crystal  space group  functional  unscreened plasma energy of free electrons [eV]  least unscreened plasma energy over polarisations [eV]  lowest plasmon [eV]  plasmonic quality −ε1/ε2 at 633 nm  sunlight absorbed by an opaque piece [%]  daylight through a 10 nm film [%]
BaPd₆Ag₆  Immm, orthorhombic  r2SCAN meta-GGA  4.21  3.73  7.73  0.38  38  34